Compound & System & Theory & Shortest bond from adsorbate F to surface Rh [Å] \\
\hline
atomic F on F-precovered Rh(111) (11.9 F/nm²) & surface cell area 1.01 nm² & rev-vdW-DF2 & 1.90 \\